Simulation summary

BaAgAu2Zn (space group I-4m2) / LDA / electronic DOS in a window of about ±0.2 eV centered on the Fermi energy: 0.408 states/eV per atom
SiV$_{5}$ (space group #65) / r2SCAN / electronic DOS in a window of about ±0.2 eV centered on the Fermi energy: 0.842 states/eV per atom
Hg$_{4}$SSe$_{2}$Te (space group #12) / PBEsol / electronic DOS in a window of about ±0.2 eV centered on the Fermi energy: 0.415 states/eV per atom / G$_{H}$: 21.26 GPa / modulus of elasticity (Hill average): 57.61 GPa / Voigt-Reuss-Hill Poisson ratio ν$_{VRH}$: 0.355 / longitudinal sound speed in the polycrystalline material: 3.078 km s⁻¹ / aggregate shear-wave velocity V$_{S}$: 1.459 km s⁻¹
Pd$_{2}$Si$_{3}$ (space group #194), [0001] axis strained by +2.4%, remaining dimensions unchanged / r2SCAN / electronic DOS in a window of about ±0.2 eV centered on the Fermi energy: 0.269 states/eV per atom / ΔE vs. the undeformed cell: 6.447 meV/atom / σ (uniaxial, tension positive): 5.181 GPa